{"formula": "rhenium", "sg": "P63/mmc", "case": "free-standing [2-1-10] NW (diameter 0.64 nm), 6 atoms per unit cell", "xc": "r²SCAN", "share of the bulk's bonds lost in the ideal cut (bonds of up to 3.29 Å) [%]": 39, "share of undercoordinated atoms in the ideal cut [%]": 100}